Ti4S4SeTe3 [Pm], on the lattice of Mo4S4SeTe3 by optB88-vdW -> electronic DOS in a window of about ±0.4 eV centered on the Fermi energy 0.557 states/eV per atom
trigonal NiPtFe [P3m1, No. 156], ε_biax = +2% in the (0001) plane, all other strains zero by LDA -> theoretical band gap Eg 0.00 eV
monoclinic CoMnB2 [P2_1/m, No. 11] by MACE-MPA-0 (machine-learned potential) -> modulus of rigidity (Hill average) 172.1 GPa, Young's modulus E in the Hill approximation 416.9 GPa
SnC3O8 [C2] by WC -> theoretical band gap Eg 2.89 eV
trigonal Ge5Si [P-3m1, No. 164] by PET-MAD-S 1.6 (machine-learned potential) -> modulus of rigidity (Hill average) 39.78 GPa, Young's modulus E in the Hill approximation 99.66 GPa, elastic modulus C11 126.2 GPa, elastic modulus C12 41.59 GPa, elastic modulus C13 34.13 GPa, elastic modulus C33 132.1 GPa
rhombohedral ZnPb3Te4 [R-3m, No. 166] by MACE-MPA-0 (machine-learned potential) -> elastic modulus C11 35.94 GPa, elastic modulus C12 52.48 GPa, elastic modulus C13 32.29 GPa, elastic modulus C33 65.03 GPa, elastic modulus C44 11.15 GPa
Rb2AgPO4 [P21/m], at 6 GPa by PBE0@PBE -> theoretical band gap Eg 5.12 eV
rhombohedral BiAs (bismuth arsenide) [R3m, No. 160], cell parameters taken from BiSb by PET-OMat-S (machine-learned potential) (remark: without LO-TO splitting) -> highest optical phonon frequency at Γ 150 cm-1